Computed values

α-Al2O3, silicon-zirconium pair (Si_Al–Zr_Al), charge +1, spin 1/2, about C1 symmetry, nucleus: Al with 6 O at 1.84 to 1.98 Å, 3.57 Å from the atom with the most spin | DD-PBE0 on HSE06 geometries (remark: this charge is never the stable one; the sign means little, as η is near 1) | ²⁷Al CQ: -2.64 MHz
w-AlN, zirconium-zirconium pair (Zr_Al–Zr_Al), charge +1, spin 1/2, about Cs symmetry, nucleus: Al with 4 N at 1.88 to 1.89 Å, 3.19 Å from the atom with the most spin, mean of 2 alike | PBEsol on HSE06 geometries | ²⁷Al CQ: 2.55 MHz | Voronoi spin population of the atom: 0.004 electrons